First-principles data

Compound, Case, Functional, Remark, Result
free-standing (011) slab of polar orthorhombic (Pca21) HfO2 with 3 cation layers, "polar axis along c, clean surfaces, labeled by the as-cut polarization", one-shot HSE06 on r2SCAN+rVV10 orbitals and geometries, "not checked against measurements; the film left that phase as it relaxed, and what it became depends on the search; the k-mesh can miss a band edge", surface ionization energy at the positive end of the polarization 6.95 eV; VBM depth below the vacuum level of the negative polar face 8.43 eV; electron affinity χ of the positively poled surface 1.51 eV; electron affinity E_vac − EC on the side with negative bound polarization charge 2.99 eV; computed electronic band gap (counting any surface states) 5.44 eV
a free-standing (010) film of 6 cation layers cut from polar orthorhombic (Pca21) ZrO2, "polar axis c, with 2 H2O taken up on each face per 27 Å² cell", one-shot HSE06 on r2SCAN+rVV10 orbitals and geometries, not checked against measurements; sensitive to the arrangement of H; the k-mesh can miss a band edge, ionisation potential averaged over the two faces 8.01 eV; E_vac − E_CBM averaged over both faces 2.27 eV; computed electronic band gap (counting any surface states) 5.74 eV